When ReWCr₁₀ (P1̄) is calculated with HSE06, the density of states within about 0.4 eV of the Fermi level is 0.491 states/eV per atom and the energy of mixing from WCr5 and ReCr5 in the C2/m structure is -3.116 meV/atom.
When substitutional Pb on the Ga site (site 2 of 2) in Ag₁₂Ga₃Sn (P4/mmm) (site fraction 1/6) is calculated with LDA, the density of states within about 0.4 eV of the Fermi level is 0.314 states/eV per atom.
When Fe₂CoNi₅ (Cmmm) is calculated with r2SCAN, the density of states within about 0.4 eV of the Fermi level is 0.528 states/eV per atom, the spin polarisation near the Fermi level is -50.20 %, the shear modulus (Hill average) is 109.0 GPa, the Young's modulus (Hill average) is 279.1 GPa, the largest spin moment on one atom is 3.135 μB and the energy of mixing from Co3Ni5 and Fe3Ni5 in the Cmmm structure is -49.33 meV/atom.
When substitutional Ag on the Pd site (site 4 of 4) in ZrMn₂Pd₉ (P4/mmm) (site fraction 1/18) is calculated with r2SCAN, the density of states within about 0.4 eV of the Fermi level is 0.587 states/eV per atom, the spin polarisation near the Fermi level is 0.31 %, the net spin moment of the cell is 17.61 μB and the largest spin moment on one atom is 4.113 μB.
When a neutral Ag-on-In antisite in Au4Ag5InSn2 (P3m1) (48-atom cell) is calculated with MS-PBEl, the density of states within about 0.4 eV of the Fermi level is 0.311 states/eV per atom.
We ran r2SCAN on V₄W₃Mn (P4/mmm) and found that its density of states within about 0.4 eV of the Fermi level is 0.657 states/eV per atom.
When Cd substituting for Al (next to 2 Co, 2 Ni and 4 Pt) in CoPt3Ni2Al6 (C2/m) (1 in 12) is calculated with PBEsol (remark: not the ground state), the density of states within about 0.4 eV of the Fermi level is 0.438 states/eV per atom, the spin polarisation near the Fermi level is -9.45 %, the net spin moment of the cell is 1.823 μB and the largest spin moment on one atom is 0.833 μB.
When a neutral Sb monovacancy (8-fold site) in La₃ZrSb₅ (P6₃/mcm) (cell size N_atoms = 36) is calculated with LDA, the density of states within about 0.4 eV of the Fermi level is 0.403 states/eV per atom.
We ran r2SCAN on NbWCr2 (P4/mmm) and found that its density of states within about 0.4 eV of the Fermi level is 0.617 states/eV per atom.
We ran PBEsol+D3 on CuAg (Pmma) and found that its density of states within about 0.4 eV of the Fermi level is 0.326 states/eV per atom.
When substitutional Rh on the Ir site (site 2 of 3) in W₂Ir₅Pt (Amm2) (site fraction 1/20) is calculated with r2SCAN, the density of states within about 0.4 eV of the Fermi level is 0.639 states/eV per atom.
When Co₄AsSb₃ (Pmm2) is calculated with rVV10, the density of states within about 0.4 eV of the Fermi level is 0.689 states/eV per atom.
We ran HSE06 on substitutional Fe on the Al site (next to 4 Rh and 4 Ru) in Ru₂Rh₃CoAl₆ (Fmmm) (site fraction 1/12) and found that its density of states within about 0.4 eV of the Fermi level is 0.229 states/eV per atom, its spin polarisation near the Fermi level is -6.86 %, its net spin moment of the cell is 5.808 μB and its largest spin moment on one atom is 3.630 μB.
We ran r2SCAN+D3(BJ) on Mo₂Re₂S₅Te₂Se (Pm) and found that its density of states within about 0.4 eV of the Fermi level is 0.383 states/eV per atom and its energy of mixing from Mo2Re2S5Te3 and Mo2Re2S5Se3 in the Pm structure is -6.922 meV/atom.
When Y₇Pt₂Se₂ (Imm2) is calculated with r2SCAN+SOC, the density of states within about 0.4 eV of the Fermi level is 0.734 states/eV per atom.
When a neutral Cu-on-Y antisite defect in YCu₄P₂ (P4₂/mnm) (cell size N_atoms = 28) is calculated with N12, the density of states within about 0.4 eV of the Fermi level is 0.231 states/eV per atom.
We ran PBEsol on a neutral W-on-Mo antisite defect (site 4 of 4) in W₂Mo₄C₅Si (P3m1) (cell size N_atoms = 48) and found that its density of states within about 0.4 eV of the Fermi level is 0.346 states/eV per atom.
We ran r2SCAN on substitutional Re on the Fe site in L12 Fe₃Ge (Re doping level: 16.7%) and found that its density of states within about 0.4 eV of the Fermi level is 0.392 states/eV per atom, its spin polarisation near the Fermi level is -42.31 %, its net spin moment of the cell is 13.9 μB and its largest spin moment on one atom is 2.817 μB.
We ran HISS on substitutional Sn on the Al site (site 1 of 2) in Ba₂Al₃ (P1̄) (site fraction 1/18) and found that its density of states within about 0.4 eV of the Fermi level is 0.454 states/eV per atom.
We ran r2SCAN+D3(BJ) on a neutral N monovacancy (next to 6 Hf) in ScHf₃N₄ (Pm3̄m) (cell size N_atoms = 32) and found that its density of states within about 0.4 eV of the Fermi level is 0.275 states/eV per atom.
We ran LDA on a neutral Rh monovacancy in Y₆RhZn (C2/m) (cell size N_atoms = 32) and found that its density of states within about 0.4 eV of the Fermi level is 1.344 states/eV per atom.
We ran LDA on Hf substituting for V in A15 V3Pt (Pm-3n) (16.7% Hf) and found that its density of states within about 0.4 eV of the Fermi level is 1.127 states/eV per atom.
When TaRh (Pmma) is calculated with WC, the density of states within about 0.4 eV of the Fermi level is 0.832 states/eV per atom.
We ran vdW-DF on substitutional S on the I site in Na₂TcI₆ (R3̄) (site fraction 1/24) and found that its density of states within about 0.4 eV of the Fermi level is 0.744 states/eV per atom.
When a neutral Sc monovacancy (next to 2 Al, 4 In and 6 Sc) in Sc₅In₂Al (I4/mmm) (cell size N_atoms = 32) is calculated with HSE06, the density of states within about 0.4 eV of the Fermi level is 0.711 states/eV per atom.
We ran PBEsol on the neutral F interstitial in Si₅C (Cmc2₁) (cell size N_atoms = 60) and found that its density of states within about 0.4 eV of the Fermi level is 0.106 states/eV per atom.
When substitutional P on the Ge site in Y₄SiGeS₂ (I4̄m2) (site fraction 1/4) is calculated with HSE06, the density of states within about 0.4 eV of the Fermi level is 0.121 states/eV per atom.
When W₂PdPt₅ (C222) is calculated with HSE06, the density of states within about 0.4 eV of the Fermi level is 0.427 states/eV per atom.
When a neutral Au-on-vanadium antisite defect in VAu (P4/nmm) (cell size N_atoms = 32) is calculated with HSE06, the density of states within about 0.4 eV of the Fermi level is 0.595 states/eV per atom.
We ran HSE06 on Ti substituting for Zr (16-fold site) in ZrCuAl2 (C2/m) (1 in 9) and found that its density of states within about 0.4 eV of the Fermi level is 0.238 states/eV per atom.
We ran PBEsol on substitutional Te on the Sb site in In₂Al₂P₃Sb (R3m) (site fraction 1/4) and found that its density of states within about 0.4 eV of the Fermi level is 0.192 states/eV per atom.
We ran vdW-DF-cx on CrP (P-6m2) and found that its density of states within about 0.4 eV of the Fermi level is 0.581 states/eV per atom.